1. monoclinic ordered Hf0.5Ti0.5Te2 (space group P2/m), isolated sheet, 1L: rVV10 (remark: doubtful) density of states within about 0.2 eV of the Fermi level 0.347 states/eV per atom
2. Sc6Sn2O (space group Fm-3m): MACE-MPA-0 (machine-learned potential) volume 20.4 Å³ per atom
3. tetragonal VNbO4 (space group I4_1/a), (001) slab, 5.1-Å-thick slab: BEEF-vdW work function 4.94 eV
4. tetragonal Ca2Ag4Zn3Al (space group P-4m2): optB88-vdW (remark: doubtful) density of states within about 0.4 eV of the Fermi level 0.424 states/eV per atom
5. orthorhombic Pd6CuZn2 (space group Fmmm), point defect Va_Zn^0, calculated in a cell of 27 atoms: r2SCAN mean outward shift of the defect site's first shell of neighbours -0.028 Å, largest shift of a host atom 0.106 Å
6. tetragonal Co3GaAl2 (space group P4/mmm), (110) slab, 8.0-Å-thick slab: HSE06 (remark: doubtful: it includes the strain energy of another functional's geometry) surface energy 2.26 J/m²
7. monoclinic Ge2Si (space group C2), (001) slab, 12.1-Å-thick slab passivated with hydrogen: r2SCAN electron affinity 3.61 eV
8. FeNi2, (001)-oriented slab, thickness of about 9 Å, with substitution of the outermost Fe by Pt: HSE06 density of states within about 0.2 eV of the Fermi level 0.230 states/eV per atom, spin polarisation near the Fermi level -11.64 %, largest spin moment on one atom 3.397 μB